Simulation summary

wurtzite AlN [P63mc], Mg substituting for Al (MgAl), N↑ − N↓ equivalent to 1 μB at q = 0 and 0 μB at q = -1; DFT (r2SCAN) (remark: this method missed its lab check); transition level above valence band (0/-1) 0.29 eV; transition level below conduction band (0/-1) 4.62 eV; vs expt.: AlN (P63mc): defect level above the valence band = 530 meV, or 0.53 eV (for Mg, acceptor), defect level above the valence band = 630 meV (for Mg, acceptor activation energy)
monoclinic ZrO2 [P21/c], Ir substituting for Zr (IrZr), N↑ − N↓ equivalent to 3 μB at q = +2 and 2 μB at q = +1; hybrid DFT (HSE06) (remark: the spin is unsure); transition level above valence band (+2/+1) 1.10 eV; transition level below conduction band (+2/+1) 4.19 eV
ordered Hf0.5Zr0.5O2 [Pc], N in an interstitial position (N_{i}), total magnetic moment 0 μB for q = +5 and 1 μB for q = +4, metastable configuration at q = +4; hybrid DFT (HSE06) (remark: one charge is never the lowest (negative U); an unsure charge correction; a lower structure may be missing); transition level above valence band (+5/+4) 0.98 eV; transition level below conduction band (+5/+4) 4.64 eV
Si2CN4 [Aea2], Ru substituting for Si (RuSi); DD-RSH-CAM (remark: less sure for a partly filled d or f shell; a charge may not be stable; the carriers may be the host's own); transition level above valence band (+2/+1) 0.30 eV; transition level below conduction band (+2/+1) 7.16 eV; transition level above valence band (-3/-4) 7.44 eV; transition level below conduction band (-3/-4) 0.02 eV
OH on Se's site in free-standing monolayer SnSe (puckered); rev-vdW-DF2 (remark: a carrier spreads over the cell; one charge is never the lowest in HSE06 (negative U); such values missed their lab check); transition level above valence band (+1/0) 0.71 eV; transition level below conduction band (+1/0) 0.30 eV; transition level relative to the vacuum level (+1/0) -3.82 eV; transition level above valence band (0/-1) 0.75 eV; transition level below conduction band (0/-1) 0.26 eV; transition level relative to the vacuum level (0/-1) -3.78 eV
alpha-quartz SiO2 [P3221], B on Si's site next to interstitial Cu, net spin 1 μB at charge +1 and 0 μB at charge 0; HISS (remark: this method missed its lab check); transition level above valence band (+1/0) 3.33 eV; transition level below conduction band (+1/0) 5.64 eV
tetragonal BaTiO3 [P4mm], Ag on Ti's site; G₀W₀@r2SCAN + r2SCAN relaxation energies (remark: the perfect host is probably unstable at 0 K; less sure for a partly filled d or f shell; the host's gap is unsure; not converged with the cell's size; not checked against measurements); transition level above valence band (-1/-2) 1.05 eV; transition level above valence band (-2/-3) 1.78 eV
cubic In2O3, Sn substituting for In complexed with a vacant In site (SnIn–VIn), In sites: CN = 6 to O, d_avg = 2.18 Å, and CN = 6 to O, d_avg = 2.19 Å, M = 1 μB (q = +1), 0 μB (q = 0); DD-r2SCAN (remark: one charge is never the lowest (negative U)); transition level above valence band (+1/0) 2.35 eV; transition level below conduction band (+1/0) 1.16 eV
ceria (CeO2) [Fm-3m], Ir on Ce's site; G₀W₀@r2SCAN + r2SCAN relaxation energies (remark: spin-orbit coupling matters here, and is left out; less sure for a partly filled d or f shell; r2SCAN misplaces the host's 4f levels; a charge may not be stable; the host's gap may be too narrow; not converged with the cell's size; not checked against measurements); transition level above valence band (+2/+1) 0.89 eV
Zn2SnO4 [P4122], interstitial Au; G₀W₀@r2SCAN + r2SCAN relaxation energies (remark: a lower state may be missing; the guest may have taken a host atom's site; spin-orbit coupling matters here, and is left out; less sure for a partly filled d or f shell; an unsure finite-size correction; the host's gap may be too narrow; not converged with the cell's size; not checked against measurements); transition level above valence band (+4/+3) 0.80 eV
MgZnO2 [Pmc21], S on O's site, an ordered alloy, on the 2a site with 2 Mg + 2 Zn neighbours at a mean 1.98 Å; r2SCAN with HSE06 band edges (remark: the host's gap may be too narrow); transition level above valence band (+2/+1) 0.41 eV; transition level below conduction band (+2/+1) 3.46 eV; transition level above valence band (+1/0) 0.88 eV; transition level below conduction band (+1/0) 2.99 eV
sphalerite ZnSe, Nb substituting for Zn (NbZn); DD-RSH-CAM (remark: less sure for a partly filled d or f shell; a charge may not be stable); transition level above valence band (+3/+2) 0.18 eV; transition level below conduction band (+3/+2) 2.91 eV
wurtzite ZnO [P63mc], vanadium (V, which isn't a vacancy) on Zn's site, net spin 1 μB at charge +2 and 2 μB at charge +1; hybrid DFT (HSE06); transition level above valence band (+2/+1) 1.40 eV; transition level below conduction band (+2/+1) 1.14 eV
one Ag interstitial in phosphorus-doped silica glass with one P per eight Si, energetically preferred site of each cell, arithmetic mean over cells; PBEsol on r2SCAN geometries (remark: not checked against measurements; the glass is a bond-switching model; charge or spin leaves the guest in some cells; inside a band); transition level above valence band (+2/+1) -0.86 eV
ordered GeSe0.75S0.25 [P-1], Zn substituting for Ge (ZnGe), ordered alloy, Wyckoff position 2i with 1 S and 2 Se neighbors at an average distance of 2.53 Å; r2SCAN+rVV10 with HSE06 band edges (remark: a charge may not be stable); transition level above valence band (0/-2) 1.17 eV; transition level below conduction band (0/-2) 0.28 eV
3C-SiC [F-43m], vacant C site (VC), N↑ − N↓ equivalent to 0 μB at q = +2 and 1 μB at q = +1; DFT (r2SCAN) (remark: this method missed its lab check); transition level above valence band (+2/+1) 1.31 eV; transition level below conduction band (+2/+1) 0.41 eV
alpha-Al2O3, Zn substituting for Al complexed with H in an interstitial position (Zn_{Al}–H_{i}), N↑ − N↓ equivalent to 1 μB at q = -1 and 0 μB at q = -2; HISS (remark: one charge is never the lowest (negative U); the pair isn't bound at some charges; this method missed its lab check); transition level above valence band (-1/-2) 5.90 eV; transition level below conduction band (-1/-2) 3.55 eV
cubic ZnTe, vacant Zn site (VZn), ground-state configuration in each charge state; HSEsol (remark: the spin is unsure; not checked against measurements); transition level above valence band (0/-1) 0.21 eV; pressure coefficient of the transition level's height above the valence band (0/-1) -106 meV/GPa; pressure coefficient of the transition level's depth below the conduction band (0/-1) 207 meV/GPa
an extra Y atom in amorphous LaAlO3, mean over cells' lowest sites; HSE06 on r2SCAN geometries (remark: not checked against measurements; a learned potential made the glass; charge or spin leaves the guest in some cells); transition level above valence band (+3/+2) 3.95 eV
rutile TiO2 [P42/mnm], Os on Ti's site, net spin 0 μB at charge +4 and 1 μB at charge +3; DD-r2SCAN (remark: an unsure charge correction; depends on the cell's size); transition level above valence band (+4/+3) 0.75 eV; transition level below conduction band (+4/+3) 2.73 eV
MgO [Fm-3m], Rh substituting for Mg (RhMg), N↑ − N↓ equivalent to 1 μB at q = +2 and 0 μB at q = +1; hybrid DFT (HSE06); transition level above valence band (+2/+1) 0.67 eV; transition level below conduction band (+2/+1) 5.87 eV
ordered Mg0.75Cd0.25Te [P-43m], B substituting for Te (BTe), atomically ordered alloy; G₀W₀@r2SCAN + r2SCAN+rVV10 relaxation energies (remark: spin-orbit coupling matters here, and is left out; a charge may not be stable; an unsure finite-size correction; the host's gap may be too narrow; not converged with the cell's size; not checked against measurements); transition level above valence band (+4/+3) -0.07 eV
monoclinic HfO2 [P21/c], Ti on Hf's site next to interstitial N, net spin 1 μB at charge -2 and 0 μB at charge -3, in a metastable form at charge -2; HISS (remark: one charge is never the lowest (negative U); the same atoms are lower as another defect; this method missed its lab check); transition level above valence band (-2/-3) 3.49 eV; transition level below conduction band (-2/-3) 3.09 eV
an extra Nb atom in hydrogenated amorphous silicon nitride (SiN:H) with 20% H, mean over cells' lowest sites; DFT (r2SCAN) (remark: not checked against measurements; the glass is a bond-switching model); transition level above valence band (+2/+1) 0.86 eV; transition level above valence band (+1/0) 1.97 eV
rhombohedral LaAlO3 [R-3c], vacant O site (VO), N↑ − N↓ equivalent to 1 μB at q = +1 and 0 μB at q = 0; DFT (r2SCAN) (remark: this method missed its lab check); transition level above valence band (+1/0) 3.18 eV; transition level below conduction band (+1/0) 1.21 eV
zinc interstitial in amorphous La2O3, energetically preferred site of each cell, arithmetic mean over cells; DD-PBE0 on r2SCAN geometries (remark: not checked against measurements; a learned potential made the glass; charge or spin leaves the guest in some cells); transition level above valence band (+2/0) 3.78 eV
stibnite (Sb2S3), Br substituting for S (BrS), substitutional on Wyckoff letter c (multiplicity 4), antimony coordination number 3, mean neighbour distance 2.75 Å; DD-RSH-CAM (remark: this method missed its lab check); transition level above valence band (+1/-1) 1.47 eV; transition level below conduction band (+1/-1) 0.34 eV
zincblende ZnS, Hf substituting for Zn (HfZn); hybrid DFT (HSE06) (remark: spin-orbit coupling matters here, and is left out; less sure for a partly filled d or f shell; the host's gap may be too narrow); transition level above valence band (+2/+1) 2.14 eV; transition level below conduction band (+2/+1) 1.24 eV; transition level above valence band (+1/0) 3.09 eV; transition level below conduction band (+1/0) 0.29 eV
bixbyite Sc2O3, Ir substituting for Sc (IrSc), substitutional site 8a, coordination number 6 with O ligands, mean bond length at the site 2.12 Å; r2SCAN with HSE06 band edges (remark: spin-orbit coupling matters here, and is left out; less sure for a partly filled d or f shell; an unsure finite-size correction; the host's gap may be too narrow); transition level above valence band (-3/-4) 4.76 eV; transition level below conduction band (-3/-4) 0.93 eV
wurtzite GaN [P63mc], Be on Ga's site next to Zn on Ga's site, in its lowest form at each charge; DD-r2SCAN (remark: the pair may not be bound; not checked against measurements); transition level above valence band (-1/-2) 1.35 eV; pressure coefficient of the transition level's height above the valence band (-1/-2) -1 meV/GPa; pressure coefficient of the transition level's depth below the conduction band (-1/-2) 38 meV/GPa
Si2N2O [Cmc21], B on Si's site next to O on N's site, in its lowest form at each charge; DFT (r2SCAN) (remark: the pair may not be bound; not checked against measurements); transition level above valence band (0/-2) 5.07 eV; pressure coefficient of the transition level's height above the valence band (0/-2) 30 meV/GPa; pressure coefficient of the transition level's depth below the conduction band (0/-2) 37 meV/GPa
rocksalt PbS, Al in an interstitial position (Al_{i}); DD-RSH-CAM + a hydrogenic model with r2SCAN's band mass (remark: a lower state may be missing; spin-orbit coupling matters here, and is left out; this method missed its lab check); transition level above valence band (+3/+2) 0.59 eV; transition level below conduction band (+3/+2) 0.00 eV; transition level above valence band (+2/+1) 0.59 eV; transition level below conduction band (+2/+1) 0.00 eV; transition level above valence band (+1/0) 0.59 eV; transition level below conduction band (+1/0) 0.00 eV